When HfRhPd2 in P4/mmm is calculated with r2SCAN meta-GGA, the nearest-neighbour bond length d(Hf–Rh) is 2.77 Å and the first-neighbor distance r(Pd–Pd) is 2.77 Å.

We ran r2SCAN+U+rVV10 on SrCaCuO2Br2 in I4mm and found that its nearest-neighbour bond length d(Cu–O) is 1.96 Å, its nearest-neighbour bond length d(Ca–O) is 2.46 Å, its nearest-neighbour bond length d(Sr–O) is 2.60 Å, its nearest-neighbour bond length d(Cu–Br) is 2.88 Å and its nearest-neighbour bond length d(Sr–Br) is 3.10 Å.

We ran r2SCAN+rVV10 on Ba2CdPaS5 in Cmc21 and found that its nearest-neighbour bond length d(Cd–S) is 2.45 Å, its nearest-neighbour bond length d(Pa–S) is 2.68 Å and its nearest-neighbour bond length d(Ba–S) is 3.08 Å.

When FePtP in P4/nmm is calculated with r2SCAN meta-GGA, the nearest-neighbour bond length d(Fe–P) is 2.22 Å and the nearest-neighbour bond length d(Pt–P) is 2.26 Å.

We ran r2SCAN meta-GGA on Ti4IrAl in C2/m and found that its nearest-neighbour bond length d(Ti–Ir) is 2.68 Å and its nearest-neighbour bond length d(Ti–Al) is 2.75 Å.

When Ba4BiSn3O12 in Im-3m is calculated with r2SCAN meta-GGA, the nearest-neighbour bond length d(Sn–O) is 2.03 Å, the nearest-neighbour bond length d(Bi–O) is 2.16 Å and the nearest-neighbour bond length d(Ba–O) is 2.97 Å.

We ran r2SCAN meta-GGA on Ca2Mg3Sn4 in Cmce and found that its nearest-neighbour bond length d(Mg–Sn) is 2.82 Å and its nearest-neighbour bond length d(Ca–Sn) is 3.46 Å.

When La3Rh2Ga3 in P-62m is calculated with r2SCAN meta-GGA, the nearest-neighbour bond length d(Rh–Ga) is 2.54 Å and the nearest-neighbour bond length d(La–Rh) is 3.16 Å.